Computed values

Crystal & Symmetry & System & Method & Result \\
\hline
Ti2VB2 & P4/mbm, tetragonal & - & PBEsol+DMFT & largest lasting moment of a d shell in the paramagnet 0.746 μB; largest instantaneous moment of a d shell 1.990 μB; mass enhancement of the quasiparticles 1.500 \\
Rb2NaAgTiSe4 & C222, orthorhombic & 8 GPa & PBEsol+DMFT & largest lasting moment of a d shell in the paramagnet 0.062 μB; largest instantaneous moment of a d shell 1.523 μB \\
Fe2Sb & P4/nmm, tetragonal & - & PBEsol+DMFT & largest lasting moment of a d shell in the paramagnet 2.366 μB; largest instantaneous moment of a d shell 2.633 μB \\
CaTiPt2Ga & I-4m2, tetragonal & - & PBEsol+DMFT & largest lasting moment of a d shell in the paramagnet 0.233 μB; largest instantaneous moment of a d shell 1.614 μB; mass enhancement of the quasiparticles 1.120 \\
V3Co4Zn & R-3m & on the lattice of Ti3Co4Zn & PBEsol+DMFT & largest lasting moment of a d shell in the paramagnet 0.920 μB; largest instantaneous moment of a d shell 2.001 μB; mass enhancement of the quasiparticles 2.307 \\
YNi & Pm-3m & - & PBEsol+DMFT & largest lasting moment of a d shell in the paramagnet 0.060 μB; largest instantaneous moment of a d shell 1.010 μB; mass enhancement of the quasiparticles 1.193 \\
SnRuGe & F-43m, cubic & - & PBEsol+DMFT & largest lasting moment of a d shell in the paramagnet 0.129 μB; largest instantaneous moment of a d shell 1.409 μB; mass enhancement of the quasiparticles 1.125 \\
Ta2VB4 & Immm, orthorhombic & - & PBEsol+DMFT & largest lasting moment of a d shell in the paramagnet 0.207 μB; largest instantaneous moment of a d shell 1.785 μB; mass enhancement of the quasiparticles 1.136 \\
NiCu2Al3 & Cmmm, orthorhombic & - & PBEsol+DMFT & largest lasting moment of a d shell in the paramagnet 0.021 μB; largest instantaneous moment of a d shell 0.908 μB; mass enhancement of the quasiparticles 1.038 \\
LiVCoAl & F-43m, cubic & (001) plane strained biaxially by -2.4% & PBEsol+DMFT & largest lasting moment of a d shell in the paramagnet 0.037 μB; largest instantaneous moment of a d shell 1.917 μB \\
Ta3RuN4 & P-6m2, hexagonal & - & PBEsol+DMFT & largest lasting moment of a d shell in the paramagnet 0.647 μB; largest instantaneous moment of a d shell 1.837 μB; mass enhancement of the quasiparticles 1.436 \\
Zn3Y2Mn & P4/mmm, tetragonal & - & PBEsol+DMFT & largest lasting moment of a d shell in the paramagnet 3.358 μB; largest instantaneous moment of a d shell 3.513 μB \\
CrB-type vanadium monoboride & - & - & PBEsol+DMFT & largest lasting moment of a d shell in the paramagnet 0.082 μB; largest instantaneous moment of a d shell 1.764 μB; mass enhancement of the quasiparticles 1.179 \\
TaTi2Fe3Co3Si3 & Imm2 & - & PBEsol+DMFT & largest lasting moment of a d shell in the paramagnet 0.593 μB; largest instantaneous moment of a d shell 1.722 μB; mass enhancement of the quasiparticles 1.942 \\
TaRuRhGa & F-43m & on the lattice of ZrRuRhGa & PBEsol+DMFT & largest lasting moment of a d shell in the paramagnet 0.167 μB; largest instantaneous moment of a d shell 1.489 μB; mass enhancement of the quasiparticles 1.159 \\
D019 Fe3Sn & - & under uniaxial strain of +0.5% in the [1-100] direction & PBEsol+DMFT & largest lasting moment of a d shell in the paramagnet 1.913 μB; largest instantaneous moment of a d shell 2.394 μB; mass enhancement of the quasiparticles 5.155 \\
W3MoSe4Te4 & Pmm2 & - & PBEsol+DMFT & largest lasting moment of a d shell in the paramagnet 0.076 μB; largest instantaneous moment of a d shell 1.766 μB \\
Pd3In & Pm-3m, cubic & +2% uniaxial deformation along [001], cell otherwise fixed & PBEsol+DMFT & largest lasting moment of a d shell in the paramagnet 0.035 μB; largest instantaneous moment of a d shell 0.676 μB; mass enhancement of the quasiparticles 1.054 \\
Fe5Ga & Cmmm, orthorhombic & (001) plane strained biaxially by -1.6% & PBEsol+DMFT & largest lasting moment of a d shell in the paramagnet 2.158 μB; largest instantaneous moment of a d shell 2.526 μB \\
BaLa2Ru & R3m, rhombohedral & - & PBEsol+DMFT & largest lasting moment of a d shell in the paramagnet 0.061 μB; largest instantaneous moment of a d shell 1.449 μB; mass enhancement of the quasiparticles 1.022 \\
TiRuCoP2 & I-4m2, tetragonal & - & PBEsol+DMFT & largest lasting moment of a d shell in the paramagnet 0.208 μB; largest instantaneous moment of a d shell 1.649 μB; mass enhancement of the quasiparticles 1.257 \\
3R-MoSe2 & R3m & -1.2% biaxial strain in the (0001) plane & PBEsol+DMFT & largest lasting moment of a d shell in the paramagnet 0.060 μB; largest instantaneous moment of a d shell 1.752 μB \\
HfFeIrIn & F-43m, cubic & - & PBEsol+DMFT & largest lasting moment of a d shell in the paramagnet 0.439 μB; largest instantaneous moment of a d shell 1.776 μB; mass enhancement of the quasiparticles 1.706 \\
Al3Ni2 & Immm, orthorhombic & - & PBEsol+DMFT & largest lasting moment of a d shell in the paramagnet 0.030 μB; largest instantaneous moment of a d shell 0.946 μB; mass enhancement of the quasiparticles 1.149 \\